Simulation summary

compound, system, method, remark, minimum energy thermochemically required for the reaction at 0 K [eV]
gas-phase dissociative electron attachment e⁻ + Se(tBu)Cl → Se(tBu)⁻ + Cl, -, PBE0-D3(BJ)//ωB97X-D3(BJ), not checked against measurements, 0.97
the gas-phase dissociative ionization e⁻ + AlMe2(SiMe3) → AlMe(SiMe3)⁺ + CH3 + 2 e⁻, -, r²SCAN-D4//ωB97X-D3(BJ), not checked against measurements, 8.91
the gas-phase ion-pair formation e⁻ + LaOBr → LaBr⁺ + O⁻ + e⁻, -, r²SCAN-D4//ωB97X-D3(BJ), not checked against measurements, 11.90
dissociative electron capture by gaseous Mo(O)HCl to give MoHCl + O⁻, -, B2GP-PLYP-D3(BJ)//ωB97X-D3(BJ), not checked against measurements, 5.50
gas-phase ion-pair formation e⁻ + SiMe3(tBu) → SiMe3⁻ + tBu⁺ + e⁻, -, ωB97M-V//ωB97X-D3(BJ), not checked against measurements, 9.29
dissociative electron capture by gaseous SnBr4 to give SnBr3 + Br⁻, -, CCSD(T)//ωB97X-D3(BJ), not checked against measurements, -0.29
the gas-phase dissociative electron attachment e⁻ + SiCl(NMe2)3 → Si(NMe2)3 + Cl⁻, -, ωB97M-V//ωB97X-D3(BJ), not checked against measurements, 1.63
gas-phase dissociative ionization e⁻ + Si(OEt)4 → Si(OEt)3⁺ + OEt + 2 e⁻, -, ωB97M-V//ωB97X-D3(BJ), not checked against measurements; a structure keeps a stray imaginary mode, 11.04
gas-phase dissociative ionization e⁻ + MoCl4(OiPr) → MoCl3(OiPr)⁺ + Cl + 2 e⁻, -, B2GP-PLYP-D3(BJ)//ωB97X-D3(BJ), not checked against measurements, 10.19
dissociative electron capture by gaseous TiCl3(NH2) to give TiCl2(NH2) + Cl⁻, -, r²SCAN-D4//ωB97X-D3(BJ), not checked against measurements, 0.70
gas-phase dissociative ionization e⁻ + AlMe2(NEt2) → AlMe(NEt2)⁺ + CH3 + 2 e⁻, -, PBE0-D3(BJ)//ωB97X-D3(BJ), not checked against measurements, 9.17
the gas-phase dissociative electron attachment e⁻ + Mg(OH)(OEt) → Mg(OH)⁻ + OEt, -, ωB97M-V//ωB97X-D3(BJ), not checked against measurements; a structure keeps a stray imaginary mode, 2.84
gas-phase dissociative ionization e⁻ + BuPO3H2 → CH2CH2P(O)(OH)2 + C2H5⁺ + 2 e⁻, parent molecule: butylphosphonic acid, r²SCAN-D4//ωB97X-D3(BJ), not checked against measurements, 11.61
the gas-phase dissociative ionization e⁻ + Ru(NH2) → Ru + NH2⁺ + 2 e⁻, -, ωB97M-V//ωB97X-D3(BJ), not checked against measurements; an atom's spin-orbit lowering may be too small, 13.93
gas-phase dissociative electron attachment e⁻ + AlCl2(NEt2) → AlCl(NEt2) + Cl⁻, -, B2GP-PLYP-D3(BJ)//ωB97X-D3(BJ), not checked against measurements, 1.56
gas-phase dissociative electron attachment e⁻ + HfF3(NMe2) → HfF3 + NMe2⁻, -, ωB97M-V//ωB97X-D3(BJ), not checked against measurements, 3.66
the gas-phase dissociative electron attachment e⁻ + GaCl2(NHtBu) → GaCl2 + NHtBu⁻, -, ωB97M-V//ωB97X-D3(BJ), not checked against measurements, 2.71
gas-phase dissociative ionization e⁻ + ZrCpMe → ZrMe + Cp⁺ + 2 e⁻, -, ωB97M-V//ωB97X-D3(BJ), not checked against measurements; a ground state's spin is unsure, 12.81
the gas-phase dissociative electron attachment e⁻ + TaClBr4 → TaClBr3 + Br⁻, -, ωB97M-V//ωB97X-D3(BJ), not checked against measurements, -0.58
the gas-phase dissociative electron attachment e⁻ + Hf(CF3)(OMe)3 → Hf(CF3)(OMe)2⁻ + OCH3, -, r²SCAN-D4//ωB97X-D3(BJ), not checked against measurements, 4.63
"electron-induced fragmentation of gas-phase BrCl into Cl⁺, a neutral bromine atom and 2 outgoing electrons", -, CCSD(T)//ωB97X-D3(BJ), not checked against measurements, 15.02
gas-phase dissociative ionization e⁻ + SnCl(NMe2)2 → SnCl(NMe2) + NMe2⁺ + 2 e⁻, -, ωB97M-V//ωB97X-D3(BJ), "not checked against measurements; a ground state's spin is unsure; the ion is taken intact, though it has a lower isomer", 9.47
gas-phase dissociative ionization e⁻ + SiH3(nPr) → SiH3 + nPr⁺ (rearranged) + 2 e⁻, -, PBE0-D3(BJ)//ωB97X-D3(BJ), not checked against measurements, 10.65
dissociative electron capture by Si(CF3)F in the gas phase giving SiF + CF3⁻, -, r²SCAN-D4//ωB97X-D3(BJ), not checked against measurements, 1.26
dissociative electron capture by gaseous PH2F to give PHF + H⁻, -, PBE0-D3(BJ)//ωB97X-D3(BJ), not checked against measurements, 2.59
electron-induced loss of a singly charged iodine cation from gas-phase LaI3 leaving neutral LaI2 and 2 free electrons, -, PBE0-D3(BJ)//ωB97X-D3(BJ), "not checked against measurements; includes a large, rough spin-orbit shift", 14.23
the gas-phase dissociative electron attachment e⁻ + AlMe2(dmp) → AlMe2 + dmp⁻, dmp: 3-dimethylaminopropyl, r²SCAN-D4//ωB97X-D3(BJ), not checked against measurements, 4.20
SnF⁻ formation by electron attachment to gas-phase SnFI with loss of a neutral iodine atom, -, ωB97M-V//ωB97X-D3(BJ), not checked against measurements, 1.63
gas-phase dissociative electron attachment e⁻ + GaH2(NMe2) → GaH(NMe2)⁻ + H, -, ωB97M-V//ωB97X-D3(BJ), not checked against measurements, 2.13
gas-phase dissociative electron attachment e⁻ + styrene → C8H7⁻ (SMILES [CH]=Cc1ccccc1) + H, -, PBE0-D3(BJ)//ωB97X-D3(BJ), not checked against measurements, 3.48
the gas-phase dissociative electron attachment e⁻ + TiCl2(NH2) → TiCl(NH2)⁻ + Cl, -, B2GP-PLYP-D3(BJ)//ωB97X-D3(BJ), not checked against measurements; spin-contaminated, 4.18
gas-phase ion-pair dissociation e⁻ + CHFCl2 → CHFCl⁺ + Cl⁻ + e⁻, -, ωB97M-V//ωB97X-D3(BJ), not checked against measurements, 8.20